Ca₃MgPd₈ [P1, #1], neutral vacancy on the Ca sublattice (next to 3 Ca, 1 Mg and 12 Pd), 36-atom cell, from the pure elements by DFT-HSE06 (remark: doubtful: it includes the strain energy of another functional's geometry) => ΔEf 2.15 eV
Ir₆ScSi₄ [P6̄m2, #187], neutral vacancy on the Ir sublattice (11-fold site), 33-atom cell, from the pure elements by MACE-MPA-0 (machine-learned potential) => ΔEf 1.76 eV
Ag₃Cu₂ [R3̄m, #166], neutral vacancy on the Ag sublattice (next to 9 Ag and 3 Cu), 35-atom cell, Ag-rich by DFT-r2SCAN => ΔEf 0.80 eV
Al₂As₃In [Cmc2₁, #36], neutral Al antisite on the As site (next to 2 Al and 2 In), 36-atom cell, from the pure elements by DFT-r2SCAN => ΔEf 3.54 eV
Heusler AlCu₂Hf [Fm3̄m, #225], neutral vacancy on the Cu sublattice, 32-atom cell, from the pure elements by DFT-PBEsol => ΔEf 0.73 eV
In₆YZn [P4/mmm, #123], neutral vacancy on the Y sublattice, 32-atom cell, from the pure elements by DFT-PBEsol => ΔEf 2.16 eV
CeNi2Si2 [I4/mmm], neutral Ce-on-Ni antisite, 25-atom cell, from the pure elements by DFT-PBEsol => ΔEf 3.07 eV
Hg₄MgSTe₄ [Imm2, #44], neutral S antisite on the Te site (site 1 of 4), 50-atom cell, from the pure elements by DFT (LDA) (remark: doubtful: it includes the strain energy of another functional's geometry) => ΔEf 0.18 eV
Ta8Nb5 [P-1], neutral Ta vacancy (site 3 of 4), 26-atom cell, Ta-rich by MACE-MPA-0 (machine-learned potential) => ΔEf 2.83 eV
orthorhombic perovskite CrO₃Sc, neutral vacancy on the Sc sublattice, 40-atom cell, from the pure elements by DFT-PBEsol (remark: not the ground state) => ΔEf 6.92 eV
Mg2Cd4S3Se3 [P3m1], neutral Se vacancy (next to 3 Cd and 1 Mg), 48-atom cell, from the pure elements by AM05 (remark: doubtful: it includes the strain energy of another functional's geometry) => ΔEf 3.14 eV
InAl2BP4 [R3m], neutral B vacancy, 32-atom cell, from the pure elements by DFT-HSE06 (remark: doubtful: it includes the strain energy of another functional's geometry) => ΔEf 1.50 eV
Ba3CaTe4 [Cmmm], neutral Ca interstitial, 32-atom cell, from the pure elements by DFT-r2SCAN => ΔEf 2.05 eV
F₄Fr₅H [I4/m, #87], neutral vacancy on the Fr sublattice (next to 4 F and 2 H), 30-atom cell, from the pure elements by DFT-r2SCAN => ΔEf 3.06 eV
CdSe₂Te₂Zn₃ [R3m, #160], neutral Te antisite on the Cd site, 32-atom cell, from the pure elements by r²SCAN+SOC (remark: doubtful: it includes the strain energy of another functional's geometry) => ΔEf 2.96 eV
Al₂CuPd [P4/mmm, #123], neutral Cu antisite on the Al site, 32-atom cell, from the pure elements by DFT-PBEsol (remark: doubtful) => ΔEf 0.41 eV
S₂Se₄Zr₃, neutral S antisite on the Se site (site 2 of 2) in a sheet, 27-atom cell, from the pure elements by DFT-PBEsol => ΔEf -0.40 eV
Zr3TiAs4 [P3m1], neutral Zr vacancy (site 2 of 3), 32-atom cell, from the pure elements by SG4 (remark: doubtful) => ΔEf 3.33 eV
CoIr₃Si₂ [Pmc2₁, #26], neutral Co antisite on the Ir site (next to 8 Ir and 5 Si), 24-atom cell, from the pure elements by OFR2 (remark: doubtful: it includes the strain energy of another functional's geometry) => ΔEf 0.12 eV
Ba₂Pd₆SbSn [C2/m, #12], neutral vacancy on the Pd sublattice (site 1 of 2), 30-atom cell, from the pure elements by MACE-MPA-0 (machine-learned potential) => ΔEf 0.74 eV
CaSiSr [P31m, #157], neutral Ca antisite on the Sr site, 27-atom cell, from the pure elements by PBEsol+D3(BJ) (remark: doubtful: it includes the strain energy of another functional's geometry) => ΔEf 0.17 eV
LiSSeTl [I2₁2₁2₁, #24], neutral vacancy on the S sublattice, 32-atom cell, from the pure elements by PET-OMAD-S (machine-learned potential) => ΔEf 1.27 eV
Pt₃Se₆TaTe₂ [P3m1, #156], neutral Te antisite on the Pt site (site 3 of 3), 36-atom cell, from the pure elements by r²SCAN+D3(BJ) => ΔEf 1.81 eV
Al₅Sc₂Zr [I4/mmm, #139], neutral vacancy on the Zr sublattice, 32-atom cell, from the pure elements by DFT-HSE06 (remark: doubtful: it includes the strain energy of another functional's geometry) => ΔEf 2.99 eV